Simulation summary

When the reaction Mo(CO)6(g) + 2 SiH3CH3(g) → MoSi2(s) + 6 CO(g) + 2 H2(g) + 2 CH4(g) is calculated with ωB97M(2) with measured sublimation enthalpies and rev-vdW-DF2's formation energy of the solid (remark: the same calculation in ωB97M-V missed its lab check), the enthalpy change of the reaction at 298 K is 0.87 eV.
When an O atom (in CO2; bonded to C; accepting 2 H bonds from O) of reacted CO2 (turned into CHO3 (with OH from the slab, on Al)) on OH-terminated amorphous Al2O3 (7.2 OH nm⁻²) (at a coverage of 0.90/nm²) is calculated with PBEsol ΔSCF on r²SCAN+rVV10 geometries (remark: one small patch, and a learned potential made the glass; the surface is metastable, as it has a lower form; other products may be lower), the O 1s XPS peak position on a binding-energy scale zeroed at the adsorbate-free surface's vacuum level and calibrated with one measured line is 537.34 eV and the O 1s chemical shift referenced to the substrate's own O 1s line is 1.30 eV.
When the reaction Sc(cyclo[CCHCHCHCH])CpCl* → ScCpCl* + cyclo[CCHCHCHCH]* on Al/Sc-terminated Al3Sc(111) is calculated with r²SCAN+rVV10//rev-vdW-DF2 (remark: the same calculation in rev-vdW-DF2 missed its lab check), the activation energy from the adsorbed reactant is 0.67 eV.
When Li_i in B3 AlAs is calculated with hybrid DFT (HSE06) (remark: a lower state may be missing; this method missed its lab check), the max. stable charge state q is 1 e and the lower end of the stable charge-state range is 0.00 e.
We ran DFT (PBEsol) on the Mg impurity in the bcc-Mo Σ3(110) twist GB (A = 0.84 nm² per solute) (remark: only its sign in r2SCAN was checked against measurements) and found that its effect of solute on work of separation, per solute atom, Rice-Wang (positive = cohesion-enhancing, negative = embrittling), ground-state solute site on either fracture surface is -1.40 eV.
When an O atom (bonded to 3 Zn; to 4 Zn without the defect; 3.41 Å from the defect) at an O vacancy holding one H (charge +1; as H on metal; the missing O was bonded to 1 Ga and 3 Zn; nearest metals Ga at 1.8 Å, Zn at 1.9 Å, Zn at 2.4 Å, Zn at 3.0 Å and Zn at 3.2 Å) in amorphous Ga-Zn-O with Ga:Zn = 1:2 is calculated with DFT (r2SCAN) (remark: such values missed their lab check; a learned potential made the glass; the sign means little, as η is near 1), the ¹⁷O C_Q is 3.33 MHz and the EFG asymmetry parameter η is 0.95.
When an O atom (bonded to 2 In and 2 Zn at 1.99 to 2.24 Å) in amorphous In-Zn-O with In:Zn = 1:2 (quenched sample no. 1, free of defects) is calculated with DFT (r2SCAN) (remark: such values missed their lab check; a learned potential made the glass), the ¹⁷O C_Q is -2.84 MHz and the EFG asymmetry parameter η is 0.82.
When the reaction H2(g) + Cl* → H* + HCl(g) (exchange with a surface group; the two bonds swap partners) at a surface Si atom on Cl-terminated Si0.5Ge0.5(001)-(2×1) at the in-plane lattice parameter of Si (−2.0% strain) (periodic surface cell, 2.36 nm²) is calculated with r²SCAN+rVV10 (remark: not checked against measurements; one random arrangement of the alloy), the activation energy with respect to the adsorbed reactant is 1.95 eV, the transition-state energy relative to the separated reactants is 1.92 eV and the Ea,rev (from adsorbed products) is 1.33 eV.
When the reaction O-H* + MoOCl4 → O-MoCl4(OH)* on methylated amorphous SiO2 (a model of SiOCH), with 2.8 Si-CH3 and 1.4 OH per nm² (1.45 nm² cell) is calculated with r²SCAN+rVV10 (remark: one patch of a glass that a learned potential made; the slab may have a lower form), the length of the new H-O bond in the product is 0.97 Å and the length of the new Mo-O bond in the product is 1.85 Å.
We ran ωB97M-V//ωB97X-D3(BJ) on gaseous Fe(PF3)3 (name: tris(trifluorophosphine)iron) (remark: a ground state's spin is unsure) and found that its weight of Fe-centered 4s orbitals in the relaxed anion's excess-electron orbital is 35 %, its weight of P-centered 3p orbitals in the relaxed anion's excess-electron orbital is 31 %, its weight of Fe-centered 3d orbitals in the relaxed anion's excess-electron orbital is 6 %, its weight of F-centered 2p orbitals in the relaxed anion's excess-electron orbital is 6 %, its weight of P-centered 3s orbitals in the relaxed anion's excess-electron orbital is 4 % and its residual weight of the relaxed anion's extra-electron orbital after projecting out the occupied free-atom shells is 15 %.
When loss of neutral SH on electron ionization of gas-phase Ge(SH) to leave Ge⁺ and 2 free electrons is calculated with ωB97M-V//ωB97X-D3(BJ) (remark: not checked against measurements), the thermodynamic energy threshold E_thr at 0 K is 10.96 eV.
We ran RPBE-D3//r²SCAN+rVV10 on pyridine adsorbed on bare monoclinic WO3(001) (coverage 0.92 per nm², intact) and found that its binding energy to the surface (negative if bound) is -1.20 eV.
When a (001) superlattice of rutile TiO2 and GeO2 (1 and 3 cation planes in turn, stress-free) is calculated with HSE06 on r²SCAN+rVV10 geometries (remark: not checked against measurements), the excess energy over the rutile end members, 0.25 TiO2 + 0.75 GeO2 is 77.0 meV per formula unit.
When cleavage of free RhClBr⁺ into RhCl and Br with the charge retained on the Br fragment is calculated with ωB97M-V//ωB97X-D3(BJ) (remark: not checked against measurements; a ground state's spin is unsure), the energy of dissociation at 0 K is 4.21 eV.
We ran scalar-relativistic r²SCAN on an isolated pair of neutral O and I atoms (lowest electronic state found, positive if the I end is positive) and found that its dipole moment at R = 1.1 Å is -0.66 D, its dipole moment at R = 1.2 Å is 0.02 D, its dipole moment at R = 1.3 Å is 0.64 D, its dipole moment at R = 1.4 Å is 1.18 D, its dipole moment at R = 1.5 Å is 1.62 D and its dipole moment at R = 1.6 Å is 1.94 D.
When the Br-loss channel forming SiBr2⁻ in DEA to gaseous SiBr3 is calculated with r²SCAN-D4//ωB97X-D3(BJ) (remark: not checked against measurements), the thermodynamic energy threshold E_thr at 0 K is 0.90 eV.
We ran r²SCAN + Boltzmann transport on YCo2B2 (space group I4/mmm) (remark: this method missed its lab check) and found that its phonon-limited electrical resistivity along a at 295 K is 14.5 μΩ·cm, its phonon-limited electrical resistivity along c at 295 K is 9.33 μΩ·cm and its phonon-limited electrical resistivity at 295 K, averaged over directions is 12.3 μΩ·cm.
We ran rev-vdW-DF2 on the dissociation of adsorbed Ta(CH3O)3(NH3) to adsorbed Ta(CH3O)2(NH3) and CH3O on N-terminated ε-TaN(10-11) (remark: this method missed its lab check) and found that its activation energy from the adsorbed reactant is 0.49 eV.
We ran r²SCAN+rVV10 on a single Ir adatom on a pseudomorphic Pt monolayer on Ir(111) (remark: functionals disagree on its spin; the added element's arrangement is assumed) and found that its d_min(adatom–Pt) at the saddle point of the lowest-energy hopping path is 2.47 Å, its height h at the TS of the most favorable hop, above the top atom of the clean surface is 1.96 Å, its Bader charge in the transition state (TS) of the easiest hop is 0.09 e and its adatom spin moment magnitude (Hirshfeld) at the lowest-barrier hopping saddle point is 1.60 μ_B.
We ran a collision-limit estimate on ωB97M-V//PBE0-D3(BJ) on the gas-phase reaction TiCp(OH)3 → TiCp(OH)2 + OH (remark: not checked against measurements) and found that its log₁₀ of the upper-bound high-pressure-limit rate coefficient in s⁻¹ at 200 °C is -23.1, its log₁₀ of the upper-bound high-pressure-limit rate coefficient in s⁻¹ at 300 °C is -16.0 and its log₁₀ of the upper-bound high-pressure-limit rate coefficient in s⁻¹ at 400 °C is -11.0.
When the transition state in the aqueous cleavage of the Y-O bond of YCl2(H2O)-OY(OH)2(H2O) (a cluster model of Y2O3) by acid hydrolysis with H3O⁺ (3 further explicit waters, etchant at 1 mol/L, hydrolysis; at this point: Y-O breaks) is calculated with B3LYP-D4/C-PCM, the yttrium–oxygen separation along the bond to the leaving group is 3.198 Å and the magnitude of the imaginary wavenumber is 75 cm-1.
We ran a collision-limit estimate on ωB97M(2)//PBE0-D3(BJ) on the gas-phase reaction MnCp(CO)2(PF3) → MnCp(CO)(PF3) + CO (remark: not checked against measurements; far from the other functionals; a ground state's spin is unsure) and found that its log₁₀ of the upper-bound high-pressure-limit rate coefficient in s⁻¹ at 200 °C is -16.6, its log₁₀ of the upper-bound high-pressure-limit rate coefficient in s⁻¹ at 300 °C is -10.3 and its log₁₀ of the upper-bound high-pressure-limit rate coefficient in s⁻¹ at 400 °C is -6.0.
We ran HSE06 on r²SCAN geometries on 1/2[1-10](111) slip in zinc telluride (ZnTe) (space group F-43m, cubic) (glide-set slip) (remark: not checked against measurements) and found that its γus (normal relaxation only) is 2023 mJ/m².
When a Hf atom (bonded to 7 O at 1.95 to 2.81 Å; 1.2 Å into the orthorhombic HfO2 from the interface) in a stack of orthorhombic HfO2(100) on amorphous Al2O3 is calculated with hybrid DFT (HSE06) (remark: one small model of the interface), the IAO-derived net atomic charge q(Hf) in the ground state is 1.61 e.
When F on O's site in amorphous InGaZnO4 of low density (4.75 g/cm³) (mean over 4 sites with 2 In + 1 Ga around the defect's anion, Fermi level at the conduction band minimum, against ½F2 and ½O2) is calculated with hybrid DFT (HSE06) (remark: a learned potential made the glass; not checked against measurements), the ΔEf (charge +1) is -0.51 eV.
We ran a collision-limit estimate on ωB97M-V//PBE0-D3(BJ) on the gas-phase reaction LaBr → La + Br (remark: not checked against measurements; spin-contaminated; a ground state's spin is unsure; spin-orbit coupling is treated only roughly) and found that its log₁₀ of the upper-bound high-pressure-limit rate coefficient in s⁻¹ at 200 °C is -33.0, its log₁₀ of the upper-bound high-pressure-limit rate coefficient in s⁻¹ at 300 °C is -24.7 and its log₁₀ of the upper-bound high-pressure-limit rate coefficient in s⁻¹ at 400 °C is -18.9.
We ran transition-state theory on optB88-vdW//r²SCAN+rVV10 on the reaction Hf(OtBu)4 → C16H35HfO4* + H* (by C-H scission; Hf(OtBu)4 = tetrakis(tert-butoxo)hafnium) at a full inhibitor layer of trimethoxy(propyl)silane (bound by Si(nPr)(OMe)3 → SiC6H15O3* + ½ H2; 1.9 per nm²), less one molecule per cell, on Ru (0001), bare (1.57 nm² slab cell, gas phase at 10 Pa) (remark: not checked against measurements; assumes that the H is carried off; with estimated vibrations) and found that its log₁₀ of the net reaction rate per surface site (s⁻¹) at 150 °C, side reactions ignored is 3.8, its log₁₀ of the net reaction rate per surface site (s⁻¹) at 250 °C, side reactions ignored is 2.5 and its log₁₀ of the net reaction rate per surface site (s⁻¹) at 350 °C, side reactions ignored is 1.2.
We ran transition-state theory on optB88-vdW//r²SCAN+rVV10 on the reaction N-H* + Hf(OiPr)4 → N-Hf(OiPr)3* + iPrOH (Hf(OiPr)4 = tetraisopropoxohafnium) at a full inhibitor layer of acetic acid (bound by AcOH + NH2* → C2H3O2* + NH3; 4.3 per nm²) on amorphous Si3N4 film surface with NH2 and NH site densities of 4.3 and 4.3 nm⁻², respectively (1.16 nm² slab cell, gas phase at 10 Pa) (remark: not checked against measurements; its edge-sharing tetrahedra may be unusually reactive; one patch of a glass that a learned potential made; the slab has a lower form; with estimated vibrations) and found that its decadic logarithm of the reverse reaction rate constant, k in s⁻¹, at 250 °C is 8.9 and its lg of the reactive collision probability at the surface at 250 °C is -13.5.
We ran r²SCAN on HSE06 geometries on V_O in zircon-type ZrSiO4 (q = -1, S = 1/2, approximate Cs symmetry) and found that its total net spin on oxygen atoms is 0.22 electrons, its total net spin on silicon atoms is 0.06 electrons and its total net spin on zirconium atoms is 0.72 electrons.
We ran r²SCAN with HSE06 band edges on P_F in rutile MgF2 (space group P4_2/mnm, tetragonal) (remark: a further charge may be stable) and found that its max. stable charge state q is 4 e and its lower end of the stable charge-state range is -2 e.
We ran DFT (r2SCAN) on an extra Ga atom in amorphous SiO2 of ordinary density, built by bond switching (charge +1, mean over cells) (remark: the glass is a bond-switching model) and found that its Bader charge of Ga at the start of migration is 0.88 e, its total magnetization at the starting point of the migration path is 0 μ_B, its distance between Ga and the closest neighboring atom in the initial configuration for migration is 2.51 Å and its strain energy of the amorphous host at the initial state of the hop is 0.30 eV.
We ran dielectric-dependent range-separated hybrid r²SCAN on N_O defect in a free-standing SnO monolayer (remark: the defect holds the carrier little better than the perfect sheet does; an unsure charge correction; such values missed their lab check) and found that its (−/2−) CTL above the VBM is 5.43 eV, its (−/2−) CTL below the CBM is 0.19 eV and its ε(-1/-2) − E_vac is -1.63 eV.